Task: estimate the HSE06 on r2SCAN geometries result for a Zn atom (bonded to 3 O; 3.01 Å from the defect) at interstitial H (charge +1; as a hydroxyl; nearest metals In at 2.8 Å, In at 2.8 Å, Ga at 2.8 Å, In at 2.9 Å and Ga at 2.9 Å) in amorphous InGaZnO4 with a low mass density of 4.75 g cm⁻³ (remark: such values missed their lab check; a learned potential made the glass).
Answer: quadrupole coupling C_Q of ⁶⁷Zn 51.1 MHz